| Formula | Symmetry | Theory | Median of the optical transition energies [eV] |
|---|---|---|---|
| SbP₃ | R3 | DFT (PBEsol) | 1.644 |